Calculated properties

DFT-r2SCAN gives the (111) surface of LaCu5Sn [Pnma] a surface energy of 1.29 J/m².
r²SCAN+rVV10 gives the (103) facet of Cd3BeTe4 [I-42m, No. 121] a surface energy of 0.55 J/m².
r²SCAN+rVV10 gives the (311) facet of Ti3Zn3N [Fd-3m, No. 227] a surface energy of 2.35 J/m².
DFT-r2SCAN gives the (013) facet of HfPtSi [Pnma, No. 62] a surface energy of 2.16 J/m².
DFT-r2SCAN gives the (40-1) facet of CaRh3P2 [C2/m, No. 12] a surface energy of 1.54 J/m².
DFT-r2SCAN gives the (111) surface of Tc3FeGa4 [P4/mmm] a surface energy of 1.42 J/m².
DFT-r2SCAN gives the (100) facet of Lu2Mo4O15 [P2_1/c, No. 14] a surface energy of 0.44 J/m².
r²SCAN+rVV10 predicts that the (101) surface of Ag2ZnSiSe4 [I-4] has a surface energy of 0.46 J/m².
DFT-r2SCAN predicts that the (10-14) facet of Pd6Al [R-3m, No. 166] has a surface energy of 1.61 J/m².
DFT-r2SCAN predicts that the (310) facet of HfRu3B [Pm-3m, No. 221] has a surface energy of 2.94 J/m².
DFT-r2SCAN gives the (11-20) facet of VFe3Si2 [P-3m1, No. 164] a surface energy of 2.13 J/m².
DFT-r2SCAN gives the (100) facet of LaAl11 [I4_1/amd, No. 141] a surface energy of 0.93 J/m².
DFT-r2SCAN gives the (110) facet of CsCl-type PdIn a surface energy of 0.88 J/m².
DFT-r2SCAN predicts that the (010) facet of Mg7Zn16SnS24 [Pm, No. 6] has a surface energy of 0.41 J/m².
r²SCAN+rVV10 predicts that the (102) surface of BeSiSb2 [I-42d] has a surface energy of 0.98 J/m².
DFT-r2SCAN gives the (321) facet of YMg8Cu4 [I4/mmm, No. 139] a surface energy of 1.01 J/m².